Computed values

With GFN1-xTB (tight binding), we obtain for Ti4AlN3 MAX phase (under biaxial strain of +3% in the (0001) plane, other dimensions fixed) an energy relative to the unstrained cell of 24.96 meV/atom and a mean in-plane stress, positive in tension of 11.98 GPa.

With PET-OMat-S (machine-learned potential), we obtain for cubic GaN ((110) biaxial strain, ε = -1.2%) an energy relative to the unstrained cell of 3.968 meV/atom and a mean in-plane stress, positive in tension of -4.622 GPa.